1. ordered Sc₀.₆Ga₀.₄N (No. 166): GGA-PBEsol V/N 10.5 Å^3/atom
2. VTaC₂ (No. 187): rSCAN (remark: doubtful: it includes the strain energy of another functional's geometry) formation enthalpy -0.51 eV/atom
3. MnCoGa₂ (No. 123): MS2 calculated electronic band gap 0.00 eV
4. tantalum disulfide, two-dimensional (2D) nanosheet, biaxial strain ε∥ = +1.5%: GGA-PBEsol (remark: without LO-TO splitting) highest Γ-point phonon frequency 368 cm^-1
5. BaCaSi4 (P2/m), on the lattice of BaSrSi4: GGA-PBEsol N(E) within ~0.2 eV of EF 0.231 states/eV per atom
6. B20 cobalt monosilicide, [110] axis strained uniaxially by -1.5%: GGA-PBEsol crystal density 6.899 g/cm3, mean NN distance 2.289 Å, shortest Si–neighbor distance in the first coordination shell 2.280 Å, largest Si–ligand distance in the first coordination shell 2.723 Å; vs experiment: unstrained CoSi (cubic, P213): density 6.6 g/cm³
7. ordered Hf₀.₅Zr₀.₅Mo₂N₃ (No. 156), (0001)-plane biaxial strain: -0.8%: GGA-PBE strain perpendicular to the (0001) plane 0.433 %
8. zincblende aluminum arsenide, (110)-plane biaxial strain: -0.8%: GGA-PBEsol hole eff. mass (directional harmonic avg.) 0.236 m0